DFT results

am-HfO2 with a surface OH concentration of 6.7 per nm², surface O atom (bonded to H and Hf, and to In of the adsorbate; 2.1 Å below the adsorbate-free surface's top heavy atom; one of 2 alike) beside intact adsorbed InCl3, surface coverage 0.84 nm⁻² by r²SCAN on r²SCAN+rVV10 geometries (remark: one small patch, and a learned potential made the glass) → net Bader charge of the oxygen atom in the ground state -1.31 e, q_Bader(O) with the core hole (hole charge included) -0.81 e, highest minus lowest initial-state O 1s core-level shift (CLS) among like atoms 0.22 eV